intermediate in the aqueous cleavage of the Si-O bond of Si(OH)3-OGe(OH)3 (a cluster model of SiGe's oxide) by F⁻, 3 further explicit waters, etchant at 1 mol/L, associative path; at this point: adduct; B3LYP-D4/C-PCM; internuclear distance of the scissile Si–O bond to the leaving group: 1.772 angstrom; Si–F bond distance (new bond): 1.730 angstrom; ∠(new bond, bond to LG): 180 degrees
intermediate formed during Si–O scission of Si(OH)3-OSiH3 (SiO2 model cluster) by HF2⁻ in water, no further explicit waters, etchant at 1 mol/L, associative path; at this point: adduct; B3LYP-D4/C-PCM; internuclear distance of the scissile Si–O bond to the leaving group: 1.674 angstrom; Si–F bond distance (new bond): 1.757 angstrom; ∠(new bond, bond to LG): 90 degrees
product complex of the gas-phase reaction Si(CH3)3(OCH3) + Si(NH2)4 → Si(CH3)3(NHSi(NH2)3) + CH3OH, singlet; second reactant: a molecular model of an amino group; surface modeled: silicon nitride; ωB97X-D3(BJ); scissile Si–O bond distance: 4.48 angstrom; MBO of the Si–O bond that breaks in the reaction: 0.00; scissile H–N bond distance: 2.85 angstrom; MBO of the H–N bond that breaks in the reaction: 0.00; Si-N internuclear distance for the bond formed in going from reactants to products: 1.74 angstrom; Mayer bond order of the Si–N bond formed in the reaction: 1.06
second transition state in the aqueous cleavage of the Si-O bond of Si(OH)3-OSiH3 (a cluster model of SiO2) by H2O2 (keeping its O-O bond), 3 further explicit waters, etchant at 1 mol/L, associative path; at this point: Si-O breaks and H transfer; B3LYP-D4/C-PCM; internuclear distance of the scissile Si–O bond to the leaving group: 2.423 angstrom; imag. freq. (abs. value): 112 1/cm